At the GGA-PBEsol level, Zn substituting for B in calcite LuBO3 [R-3c] (25% Zn) (remark: doubtful: the moment doesn't fit the electron count, so bands are partly filled on this k-mesh) shows a calculated largest eigenvalue gap in the neighborhood of the Fermi level of 3.509 eV and a calculated energy gap between occupied and unoccupied states of 0.000 eV.
At the HSE06@PBE level, a neutral Ga-site vacancy (VGa) (site 2 of 2) in InGa2Al2N5 [Cm] (30-atom simulation cell) shows a calculated largest eigenvalue gap in the neighborhood of the Fermi level of 1.080 eV, a calculated energy gap between occupied and unoccupied states of 0.825 eV, a total spin magnetic moment of the cell of 3 μ_B and a highest spin magnetic moment among all atomic sites of 0.247 μ_B.
At the HSE level, ordered In0.25Al0.75N [P3m1] shows a calculated largest eigenvalue gap in the neighborhood of the Fermi level of 2.630 eV and a calculated energy gap between occupied and unoccupied states of 2.630 eV.
At the r²SCAN level, SnSiC2 [P3m1] shows a calculated largest eigenvalue gap in the neighborhood of the Fermi level of 1.314 eV and a calculated energy gap between occupied and unoccupied states of 1.314 eV.
According to HSE06@PBE, rubidium hexafluorostannate [P-3m1] has a calculated largest eigenvalue gap in the neighborhood of the Fermi level of 7.862 eV and a calculated energy gap between occupied and unoccupied states of 7.862 eV.
According to GGA-PBEsol, Sc incorporated on the Mg sublattice (ScMg) in Mg2OsH6 [Fm-3m] (substitution level 1/16) has a calculated largest eigenvalue gap in the neighborhood of the Fermi level of 3.003 eV and a calculated energy gap between occupied and unoccupied states of 0.000 eV.
At the LAK level, P substituting for Ge (site 1 of 2) in Si5C2Ge3 [C2] (1 in 9) shows a calculated largest eigenvalue gap in the neighborhood of the Fermi level of 1.050 eV and a calculated energy gap between occupied and unoccupied states of 0.000 eV.
When undoped WO3 (P21/c) is measured, the band gap is 2.6 eV (bulk). At the GGA-PBE level, a neutral H interstitial (H_i) in α-tungstic oxide [P4/nmm] (32-atom simulation cell) shows a calculated largest eigenvalue gap in the neighborhood of the Fermi level of 0.333 eV and a calculated energy gap between occupied and unoccupied states of 0.333 eV.